formula, system, theory, remark, result
non-crystalline Al2O3 (OH coverage 7.2 nm⁻²) carrying the Ru(chd)(CO)2* fragment of Ru(chd)(CO)3 → Ru(chd)(CO)2* + CO, "reaction Ru(chd)(CO)2* + H2 → Ru(chd)(CO)(H2)* + CO, A = 1.11 nm² per cell", rev-vdW-DF2//r2SCAN+rVV10, not checked against measurements; one patch of a glass that a learned potential made; the slab has a lower form, reaction energy (from the separated reactants to the adsorbed products) 1.22 eV; reaction energy (from the separated reactants to the separated products) 1.43 eV; desorption energy of the gaseous product 0.21 eV
amorphous HfO2 with 6.7 OH per 100 Å² of surface, "reaction [CH3S]* + HfCl4 → Cl* + [CH3S]HfCl3 at a full inhibitor layer of methanethiol (bound by MeSH + OH* → CH3S* + H2O; 3.3 per nm²), A = 1.19 nm² per cell", HSE06-D3(BJ)//r2SCAN+rVV10, not checked against measurements; one patch of a glass that a learned potential made, reaction energy (from the separated reactants to the separated products) 0.10 eV
amorphous Si3N4 surface with 4.3 F atoms and 4.3 NH groups per nm², "reaction N-H* + Ru(dmbd)(CO)3 → N-Ru(CO)3(dmbd·H)* (Ru(dmbd)(CO)3 = tricarbonyl(2,3-dimethylbutadiene)ruthenium), A = 1.16 nm² per cell", optB88-vdW//r2SCAN+rVV10, not checked against measurements; its edge-sharing tetrahedra may be unusually reactive; one patch of a glass that a learned potential made; the slab has a lower form, reaction energy (from the separated reactants to the adsorbed products) -0.31 eV
bare W(110), "reaction C4H11OSi* → CH3* + C3H8OSi* at a full inhibitor layer of methoxytrimethylsilane (bound by SiMe3(OMe) → SiC4H11O* + ½ H2; 2.7 per nm²), 1.48 nm² cell", rev-vdW-DF2//r2SCAN+rVV10, r2SCAN+rVV10 missed its lab check on layers' densities and losses; other bonds change too; some of the layer's molecules broke further as it was packed; the products may lie far above their lowest places, reaction energy (to the adsorbed products) -1.46 eV
bare (100) face of TiN, "reaction LaCp3 → La(C5H5)2* + C5H5* (LaCp3 = tris(cyclopentadienyl)lanthanum), A = 1.16 nm² per cell", r2SCAN+rVV10, not checked against measurements; the path was followed in a higher electronic state, reaction energy (from the separated reactants to the adsorbed products) -1.05 eV
α-cristobalite SiO2(101) with 4.9 Cl per nm², "reaction RuO4 → RuO4 (which only trades O with the surface, and is left with no bond to it), 1.63 nm² cell", rev-vdW-DF2//r2SCAN+rVV10, "not checked against measurements; a product has no bond to the surface, and might desorb; other bonds change too", reaction energy (from the separated reactants to the adsorbed products) -0.25 eV
bare molybdenum(110), "reaction C11H19O2* + H2 → Hthd + H* at a full inhibitor layer of 2,2,6,6-tetramethyl-3,5-heptanedione (enol) (bound by Hthd → C11H19O2* + ½ H2; 1.3 per nm²), A = 1.54 nm² per cell", r2SCAN+rVV10, this method missed its lab check on layers' densities and losses, reaction energy (from the separated reactants to the adsorbed products) 0.11 eV; reaction energy (from the separated reactants to the separated products) 3.00 eV; desorption energy of the gaseous product 2.89 eV
bare copper(111), "reaction AlEt3 → AlEt2* + Et* (AlEt3 = triethylaluminium) at a full inhibitor layer of butanethiol (bound by BuSH → C4H9S* + ½ H2; 6.1 per nm²), A = 1.48 nm² per cell", rev-vdW-DF2//r2SCAN+rVV10, "not checked against measurements; a surface atom is drawn up, over an unknown barrier; includes a rearrangement of the surface; the inhibitors move aside, over an unknown barrier", reaction energy (from the separated reactants to the adsorbed products) 1.46 eV
bare ruthenium(0001), "reaction Ru(tmm)(CO)3 → Ru(tmm)(CO)2* + CO* (Ru(tmm)(CO)3 = tricarbonyl(trimethylenemethane)ruthenium) at a full inhibitor layer of p-toluidine (bound by toluidine → C7H8N* + ½ H2; 1.9 per nm²), less one molecule per cell,, A = 1.57 nm² per cell", rev-vdW-DF2//r2SCAN+rVV10, not checked against measurements, reaction energy (from the separated reactants to the adsorbed products) -3.53 eV
"hydroxylated wurtzite ZnO(0001), with 5.6 bridging OH per nm²", "reaction O-H* + Ru(EtCp)2 → O-Ru(EtCp)* + EtCpH (Ru(EtCp)2 = bis(ethylcyclopentadienyl)ruthenium) at a full inhibitor layer of (dimethylamino)trimethylsilane (bound by SiMe3(NMe2) + H* → SiC3H9* + C2H7N; 2.8 per nm²), less one molecule per cell,, 1.44 nm² cell", optB88-vdW//r2SCAN+rVV10, not checked against measurements; the polar slab has an unscreened field, reaction energy (from the separated reactants to the adsorbed products) 0.62 eV
amorphous MoO3 with 4.1 OH/nm² (model of the native oxide on Mo), "reaction Ru(EtCp)2 → C14H17Ru* + H* (by C-H scission; Ru(EtCp)2 = bis(ethylcyclopentadienyl)ruthenium) at a full inhibitor layer of (dimethylamino)trimethylsilane (bound by SiMe3(NMe2) + H* → SiC3H9* + C2H7N; 2.7 per nm²), less one molecule per cell,, A = 1.46 nm² per cell", HSE06-D3(BJ)//r2SCAN+rVV10, "not checked against measurements; a surface atom is drawn up, over an unknown barrier; one patch of a glass that a learned potential made", reaction energy (from the separated reactants to the adsorbed products) -0.48 eV
distorted bare cubic TaN(100) surface, "reaction pyridine → C5H4N* + H* (by C-H scission, with the H going to the surface's N), A = 1.54 nm² per cell", r2SCAN+rVV10, not checked against measurements; a structure isn't fully relaxed; the ideal slab's distortion is peculiar to this cell, "reaction energy (from the separated reactants to the adsorbed products, with the surface annealed) -1.43 eV"
amorphous WO3 with 4.1 OH/nm² (model of the native oxide on W), "reaction O-H* + Ru(EtCp)2 → O-Ru(EtCp)* + EtCpH (Ru(EtCp)2 = bis(ethylcyclopentadienyl)ruthenium) at a full inhibitor layer of 3-hexyne (bound by hexyne + H* → C6H11*; 2.7 per nm²), less one molecule per cell,, A = 1.46 nm² per cell", rev-vdW-DF2//r2SCAN+rVV10, not checked against measurements; one patch of a glass that a learned potential made, reaction energy (from the separated reactants to the adsorbed products) 1.15 eV
(0001)-oriented 4H-SiC whose topmost Si atoms each carry one OH, "reaction O-H* + Ru(PhEt)(Et-chd) → O-Ru(Et-chd)(PhEt·H)* (Ru(PhEt)(Et-chd) = (1-ethyl-1,4-cyclohexadiene)(ethylbenzene)ruthenium), A = 0.98 nm² per cell", optB88-vdW//r2SCAN+rVV10, not checked against measurements; on the hexagonally stacked one of this polytype's two terraces, reaction energy (from the separated reactants to the adsorbed products) 0.41 eV
disordered RuO2 on Ru(0001) with an OH density of 3.8 nm⁻² (ruthenium native-oxide model), "reaction AlMe3 → AlMe2* + Me* (AlMe3 = trimethylaluminium), A = 1.57 nm² per cell", r2SCAN+rVV10, not checked against measurements; one patch of a glass that a learned potential made, reaction energy (from the separated reactants to the adsorbed products) -2.56 eV